Ba3CeCr2O9 (space group P-3m1, No. 164) by DFT (r2SCAN) => shear modulus G 86 GPa, Young's modulus E 218 GPa
Ca3Cu2Ge3O12 (space group Ia-3d) by r²SCAN+rVV10 => shear modulus G 76 GPa, Young's modulus E 194 GPa
Tm2AlC (space group P63/mmc) by DFT (r2SCAN) => shear modulus G 44 GPa, Young's modulus E 110 GPa
LuTiSb (space group I4/mmm, No. 139) by DFT (r2SCAN) => shear modulus G 49 GPa, Young's modulus E 122 GPa
Fe2As (space group P4/nmm, No. 129) by DFT (r2SCAN) => shear modulus G 34 GPa, Young's modulus E 93 GPa
Y6In2N (space group Fm-3m) by DFT (r2SCAN) => shear modulus G 42 GPa
Li2HgSiO4 (space group Pmn21, No. 31) by DFT (r2SCAN) => shear modulus G 42 GPa, Young's modulus E 108 GPa
Sc2BiSe (space group R-3m, No. 166) by DFT (PBEsol) => shear modulus G 42 GPa, Young's modulus E 107 GPa
Ba2SrUO6 (space group P21/c, No. 14) by DFT (r2SCAN) => shear modulus G 41 GPa, Young's modulus E 108 GPa
Mn13Fe2 (space group P-421m, No. 113) by DFT (r2SCAN) => shear modulus G 64 GPa, Young's modulus E 150 GPa
Na3ZnSb3 (space group C2/m, No. 12) by r²SCAN+rVV10 => shear modulus G 14 GPa, Young's modulus E 37 GPa
CeMnTeO6 (space group P-31c, No. 163) by r²SCAN+U => shear modulus G 55 GPa, Young's modulus E 147 GPa
Cd(H2PO3)2·H2O (space group P-1) by r²SCAN+rVV10 => shear modulus G 17 GPa, Young's modulus E 44 GPa
Heusler Ni2ZrIn by r²SCAN+rVV10 => shear modulus G 61 GPa, Young's modulus E 163 GPa
Cu2FeGeSe4 (space group I-42m) by DFT (r2SCAN) => shear modulus G 28 GPa, Young's modulus E 73 GPa
Ba2InO3F (space group P4/nmm) by r²SCAN+rVV10 => shear modulus G 39 GPa, Young's modulus E 102 GPa